With r²SCAN+rVV10, we obtain for the band of the bend of OH bonded to Hf and Si (one mode per cell) at the reacting site before the step O-HfCl3* + H2 → O-HfHCl2* + HCl (earlier: HfCl4 binds at O-H and loses Cl as HCl) on SiO₂(101) (α-cristobalite, 4.9 single silanols/nm²) (simulation cell of 1.6 nm²) (remark: not checked against measurements) an out-of-plane IR intensity per cell of 120 km/mol.